First-principles data

HfRuGa5 (space group P4/mmm, No. 123) by GGA-PBEsol -> C33 199.5 GPa, C44 57.57 GPa, Poisson's ratio (Hill) 0.323, polycrystalline P-wave velocity 4.560 km/s, isotropic aggregate V_S 2.332 km/s, Debye temperature Θ_D from the average sound velocity 305.5 K
Ti4RuCu (space group P4/mmm, No. 123) by HSE -> C33 189.3 GPa, C44 85.27 GPa, Poisson's ratio (Hill) 0.281, polycrystalline P-wave velocity 6.266 km/s, isotropic aggregate V_S 3.458 km/s, Debye temperature Θ_D from the average sound velocity 462.5 K
ZrNbSiC (space group P-6m2, No. 187) by GGA-PBEsol -> C33 294.0 GPa, C44 157.7 GPa, Poisson's ratio (Hill) 0.323, polycrystalline P-wave velocity 6.762 km/s, isotropic aggregate V_S 3.455 km/s, Debye temperature Θ_D from the average sound velocity 471.4 K
LaPt5Al2 (space group I4/mmm, No. 139) by HSE -> C33 226.1 GPa, C44 58.89 GPa, Poisson's ratio (Hill) 0.365, polycrystalline P-wave velocity 3.989 km/s, isotropic aggregate V_S 1.837 km/s, Debye temperature Θ_D from the average sound velocity 241.9 K
BaScNi2Si2 (space group P4mm, No. 99) by r²SCAN -> C33 47.84 GPa, C44 22.99 GPa, Poisson's ratio (Hill) 0.253, polycrystalline P-wave velocity 4.226 km/s, isotropic aggregate V_S 2.431 km/s, Debye temperature Θ_D from the average sound velocity 294.3 K
Na2ThSb2 (space group P-3m1) by GGA-PBEsol -> C33 49.10 GPa, C44 21.05 GPa, Poisson's ratio (Hill) 0.270, polycrystalline P-wave velocity 3.381 km/s, isotropic aggregate V_S 1.897 km/s, Debye temperature Θ_D from the average sound velocity 200.2 K
Ta3N2 (space group R-3c, No. 167) by GGA-PBEsol -> C33 476.2 GPa, C44 153.4 GPa, Poisson's ratio (Hill) 0.301, polycrystalline P-wave velocity 5.732 km/s, isotropic aggregate V_S 3.059 km/s, Debye temperature Θ_D from the average sound velocity 443.1 K
Mg2Y2CuAu3 (space group I4mm, No. 107) by GGA-PBEsol -> C33 126.0 GPa, C44 35.94 GPa, Poisson's ratio (Hill) 0.331, polycrystalline P-wave velocity 3.691 km/s, isotropic aggregate V_S 1.853 km/s, Debye temperature Θ_D from the average sound velocity 230.1 K
TiGaSb (space group P4/nmm, No. 129) by GGA-PBEsol -> C33 149.2 GPa, C44 49.59 GPa, Drude ħω_p (rms average over x, y and z) 4.288 eV, ab-plane unscreened plasma frequency 4.594 eV, unscreened plasma frequency along c 3.597 eV, directionally averaged resistivity–mean free path product 10.90 10⁻¹⁶ Ω m²
Zn3SnSeTe3 (space group P4/mmm, No. 123) by GGA-PBEsol -> C33 104.3 GPa, C44 24.84 GPa, Poisson's ratio (Hill) 0.292, polycrystalline P-wave velocity 3.744 km/s, isotropic aggregate V_S 2.030 km/s, Debye temperature Θ_D from the average sound velocity 233.9 K
Zr2TiHfN4 (space group I4/mmm) by GGA-PBEsol -> C33 587.5 GPa, C44 131.2 GPa, Poisson's ratio (Hill) 0.246, polycrystalline P-wave velocity 7.592 km/s, isotropic aggregate V_S 4.404 km/s, Debye temperature Θ_D from the average sound velocity 651.0 K
Zr3In3Al2 (space group P-62m) by HSE -> C33 169.0 GPa, C44 99.65 GPa, Poisson's ratio (Hill) 0.234, polycrystalline P-wave velocity 5.207 km/s, isotropic aggregate V_S 3.067 km/s, Debye temperature Θ_D from the average sound velocity 367.5 K
NbNi6Ge (space group P-6m2, No. 187) by GGA-PBEsol -> C33 381.1 GPa, C44 53.86 GPa, Poisson's ratio (Hill) 0.344, polycrystalline P-wave velocity 5.918 km/s, isotropic aggregate V_S 2.887 km/s, Debye temperature Θ_D from the average sound velocity 428.5 K
BaCaZn2Sn2 (space group P-3m1, No. 164) by GGA-PBEsol (remark: doubtful: it relaxed to a cell whose proportions differ from the given one's by over 8%) -> C33 44.10 GPa, C44 33.75 GPa, Poisson's ratio (Hill) 0.215, polycrystalline P-wave velocity 3.814 km/s, isotropic aggregate V_S 2.298 km/s, Debye temperature Θ_D from the average sound velocity 254.4 K
SrNiSO6 (space group P312) by HSE -> C33 186.4 GPa, C44 50.51 GPa, Poisson's ratio (Hill) 0.279, polycrystalline P-wave velocity 7.161 km/s, isotropic aggregate V_S 3.964 km/s, Debye temperature Θ_D from the average sound velocity 585.9 K
Ta4Rh4Ga2BiSb (space group I-4, No. 82) by B3LYP -> C33 233.6 GPa, C44 76.78 GPa, Poisson's ratio (Hill) 0.320, polycrystalline P-wave velocity 4.692 km/s, isotropic aggregate V_S 2.415 km/s, Debye temperature Θ_D from the average sound velocity 300.0 K